| compound | space group | method | 11 component of the elastic stiffness tensor in Voigt notation [GPa] | 12 component of the elastic stiffness tensor in Voigt notation [GPa] | 13 component of the elastic stiffness tensor in Voigt notation [GPa] | 22 component of the elastic stiffness tensor in Voigt notation [GPa] | 23 component of the elastic stiffness tensor in Voigt notation [GPa] | 33 component of the elastic stiffness tensor in Voigt notation [GPa] |
|---|---|---|---|---|---|---|---|---|
| Y3Pt3InSn2 | Amm2 | r2SCAN meta-GGA | 139 | 97.8 | 96.1 | 193 | 68.7 | 197 |